Simulation summary

Compound; Theory; Remark; Site-to-site jump frequency per path along the easiest direction at 25 °C [s⁻¹]; Site-to-site jump frequency per path along the easiest direction at 100 °C [s⁻¹]; Site-to-site jump frequency per path along the easiest direction at 250 °C [s⁻¹]; Site-to-site jump frequency per path along the easiest direction at 400 °C [s⁻¹]
a single Pb adatom on Si(111), with one H on each top Si atom; transition-state theory on HSE06//r2SCAN+rVV10 with r2SCAN+rVV10's prefactor; "the same calculation in r2SCAN+rVV10 missed its lab check on barriers; it has partly or wholly broken a bond of the surface; assumes that the spin changes freely along the path"; 4.3; 1100; 620000; 2.1e+07